Simulation summary

1. La3YTa2Nb2O16 in C2: r2SCAN meta-GGA mixing enthalpy with respect to C2 La<sub>2</sub>TaNbO<sub>8</sub> and C2 Y<sub>2</sub>TaNbO<sub>8</sub> 8.885 meV atom⁻¹